Simulation summary

r2SCAN predicts that the VCr(310) surface (Pm-3m) has a specific surface energy of 2.61 J m-2.
r2SCAN predicts that the Ti2MoIr(210) surface (Fm-3m) has a specific surface energy of 2.89 J m-2.
r2SCAN+rVV10 predicts that the MoSe7F48(02-21) surface (R-3) has a specific surface energy of 0.12 J m-2.
r2SCAN predicts that the Sr2GaSnN(11-2) surface (P2_1/m) has a specific surface energy of 0.64 J m-2.
r2SCAN predicts that the (001) surface of Pd5Au2Ga (I4/mmm) has a specific surface energy of 1.49 J m-2.
r2SCAN predicts that the (110) surface of ThGa2 (I41/amd) has a specific surface energy of 1.33 J m-2.
r2SCAN gives the Ta2V3Os(10-12) surface (P6_3/mmc) a specific surface energy of 3.36 J m-2.
r2SCAN+rVV10 gives the C6H8N4S(10-2) surface (P2_1/c) a specific surface energy of 0.14 J m-2.
r2SCAN+rVV10 predicts that the Bi4O3(BO3)2(10-1) surface (P2_1/c) has a specific surface energy of 0.73 J m-2.
PBEsol gives the Y2Cu2Zn(013) surface (Immm) a specific surface energy of 1.25 J m-2.
r2SCAN gives the Sc3Zr2Sb3(10-10) surface (P6_3/mcm) a specific surface energy of 1.17 J m-2.
r2SCAN+rVV10 gives the Pd2Te(010) surface (Pnma) a specific surface energy of 0.54 J m-2.
r2SCAN predicts that the CoTi4S8(11-1) surface (C2/m) has a specific surface energy of 0.47 J m-2.
r2SCAN predicts that the Ir32In15SiB32(021) surface (C2/m) has a specific surface energy of 1.57 J m-2.
r2SCAN gives the (510) surface of Mg2CdZn2S5 (Cm) a specific surface energy of 0.52 J m-2.
r2SCAN gives the (111) surface of samarium stannate (Sm2Sn2O7) (Fd-3m) (remark: may be polar) a specific surface energy of 1.72 J m-2.
r2SCAN gives the cubic antiperovskite Sr3AsN(100) surface (remark: may be polar) a specific surface energy of 0.81 J m-2.
r2SCAN predicts that the epsilon-iron monosilicide(111) surface (spin-restricted) (remark: may be polar) has a specific surface energy of 2.88 J m-2.
r2SCAN predicts that the TiZn2Ga(212) surface (P4/mmm) has a specific surface energy of 1.87 J m-2.
r2SCAN predicts that the (100) surface of Bi3ScTa12O36 (Cm) has a specific surface energy of 0.89 J m-2.
r2SCAN+U gives the orthorhombic nickel(II) arsenate(110) surface a specific surface energy of 1.22 J m-2.
r2SCAN gives the BaTm2Te4(001) surface (Pnma) a specific surface energy of 0.53 J m-2.
r2SCAN predicts that the Sr6HfO8(100) surface (Fm-3m) has a specific surface energy of 0.66 J m-2.
r2SCAN+rVV10 gives the AlSiSe3(0001) surface (P-31m) a specific surface energy of 0.14 J m-2.
r2SCAN gives the CaMg8Pd4(100) surface (I4/mmm) a specific surface energy of 0.96 J m-2.
r2SCAN+rVV10 gives the Cu2HgSnTe2S2(012) surface (Fmm2) a specific surface energy of 0.42 J m-2.
r2SCAN predicts that the Ba3Rh(CN)3(11-20) surface (P6_3/m) has a specific surface energy of 0.53 J m-2.
r2SCAN+rVV10 gives the K2PdC2(10-10) surface (P-3m1) a specific surface energy of 0.34 J m-2.
r2SCAN+U+rVV10 gives the EuGdCuO4(103) surface (I4mm) (remark: may be polar) a specific surface energy of 1.44 J m-2.
r2SCAN gives the Sr2FeIrO6(211) surface (P-1) a specific surface energy of 1.26 J m-2.
r2SCAN gives the antiperovskite Fe3PtN(110) surface a specific surface energy of 2.01 J m-2.
r2SCAN+rVV10 gives the (20-1) surface of AgInTeSe (Cc) a specific surface energy of 0.42 J m-2.